When cubic Au1 Co1 Ge1 Mn1 (#216) (on the lattice of MnRhCoGe) is calculated with DFT-HSE06, the elastic stiffness coefficient c44 is 108.4 GPa, the largest atomic spin magnetic moment is 4.107 Bohr magnetons and the ν (Hill average) is 0.401.